Calculated properties

cubic AgCuI$_{2}$ (F-43m, No. 216) by DFT-HSE06 -> calculated band gap 2.5 eV
tetragonal Li$_{2}$CuSn$_{2}$ (I4$_{1}$/amd, No. 141) by DFT-r2SCAN -> calculated band gap 0.0 eV
Tl2SrSnSe3 (R3m) by r2SCAN+rVV10 -> calculated band gap 0.8 eV
monoclinic NaBP$_{2}$O$_{7}$ (P2$_{1}$/c, No. 14) by DFT-HSE06 -> calculated band gap 8.1 eV